Calculated properties

Compound & Case & Method & Result \\
\hline
third transition state in the aqueous oxidation of the In-P bond of In(OH)2(H2O)-PH2 (a cluster model of InP) by H2O2 with H3O⁺ & 3 further explicit waters, etchant at 1 mol/L, its parts already together, multistep oxidation; at this point: In-O forms & B3LYP-D4/C-PCM & In–P distance to the leaving group 2.601 Å; imaginary frequency magnitude 67 cm-1; internuclear distance of the nascent In–O bond 2.866 Å; ∠(incoming group···central atom–leaving group) 70 deg \\
first intermediate in H2SO4-induced In–P bond rupture in water for an In(OH)2(H2O)–PH2 cluster representing InP & 3 further explicit waters, etchant at 1 mol/L, its parts already together, a path on which the metal first binds the new group; at this point: with the bond whole and a new group other than water on the metal & B3LYP-D4/C-PCM & In–P distance to the leaving group 2.492 Å \\